DFT results

PBEsol run on TmPt4Al (space group I4/mmm) finished: mass per unit volume = 17.24 g/cc, density of states at the Fermi energy = 0.26 per eV per atom
r2SCAN+rVV10 run on beta-stannous selenide finished: mass per unit volume = 6.21 g/cc, E_hull (compound itself excluded from the hull) = 20 meV per atom, cohesive energy = 3.54 eV per atom; vs expt.: SnSe (Pnma): density = 6.13 g/cm³, cohesive energy = 619 kJ/mol, or 3.21 eV per atom (heats of formation)
r²SCAN run on Li3BrF2 (space group I4/mmm) finished: mass per unit volume = 3.13 g/cc, E_hull (compound itself excluded from the hull) = 47 meV per atom, cohesive energy = 3.95 eV per atom
r²SCAN run on ordered Mg0.4Zn0.6Pt (space group Cmmm) finished: mass per unit volume = 13.89 g/cc, E_hull (compound itself excluded from the hull) = -6 meV per atom, cohesive energy = 4.38 eV per atom, density of states at the Fermi energy = 0.24 per eV per atom
r2SCAN+rVV10 run on NbRhSb (space group F-43m) finished: mass per unit volume = 8.97 g/cc, E_hull (compound itself excluded from the hull) = 155 meV per atom, cohesive energy = 5.56 eV per atom, density of states at the Fermi energy = 0.64 per eV per atom
r²SCAN run on Y2CuO2 (space group I4/mmm) finished: mass per unit volume = 5.15 g/cc, E_hull (compound itself excluded from the hull) = 166 meV per atom, cohesive energy = 6.06 eV per atom, density of states at the Fermi energy = 0.19 per eV per atom
r²SCAN run on Ca2PbO4 (dicalcium lead tetraoxide) (space group Pbam) finished: mass per unit volume = 6.04 g/cc, E_hull (compound itself excluded from the hull) = -53 meV per atom, cohesive energy = 4.98 eV per atom
r²SCAN run on Mg3Ga (space group Pm-3m) finished: mass per unit volume = 2.95 g/cc, E_hull (compound itself excluded from the hull) = 31 meV per atom, density of states at the Fermi energy = 0.36 per eV per atom
r2SCAN+rVV10 run on wurtzite zinc monoxide (space group P6_3mc) finished: mass per unit volume = 5.77 g/cc, E_hull (compound itself excluded from the hull) = -954 meV per atom, cohesive energy = 3.93 eV per atom; vs expt.: density = 5.66 g/cm³ (300 K), cohesive energy = 3.76 eV per atom (wurtzite)
r²SCAN run on CrFe2Pt (space group P4/mmm) finished: mass per unit volume = 11.31 g/cc, E_hull (compound itself excluded from the hull) = 22 meV per atom, cohesive energy = 4.84 eV per atom, density of states at the Fermi energy = 0.36 per eV per atom
r2SCAN+rVV10 run on Sr2SnS4 (space group Ama2) finished: mass per unit volume = 3.75 g/cc, E_hull (compound itself excluded from the hull) = 20 meV per atom, cohesive energy = 4.46 eV per atom; vs expt.: Sr2SnS4 (orthorhombic): density = 3.66 g/cm³ (alternative orthorhombic cell, X-ray density)
r2SCAN+rVV10 run on ThSnO3 (space group P4/nmm) finished: mass per unit volume = 8.37 g/cc, E_hull (compound itself excluded from the hull) = 52 meV per atom, cohesive energy = 6.77 eV per atom
PBEsol run on Cu2CoRhO4 (space group C2/m) finished: mass per unit volume = 6.92 g/cc
r²SCAN run on HfMnB4 (space group P6/mmm) finished: mass per unit volume = 8.64 g/cc, E_hull (compound itself excluded from the hull) = 30 meV per atom, cohesive energy = 6.40 eV per atom, density of states at the Fermi energy = 0.12 per eV per atom
r²SCAN run on TiBeB (space group P6_3/mmc) finished: mass per unit volume = 3.85 g/cc, E_hull (compound itself excluded from the hull) = 99 meV per atom, density of states at the Fermi energy = 0.44 per eV per atom
r2SCAN+rVV10 run on TlCl3 (thallic chloride) (space group C2/m) finished: mass per unit volume = 4.66 g/cc, E_hull (compound itself excluded from the hull) = -95 meV per atom, cohesive energy = 2.51 eV per atom; vs expt.: density = 4.7 g/cm³ (298 K), cohesive energy = 2.23 eV per atom (heats of formation)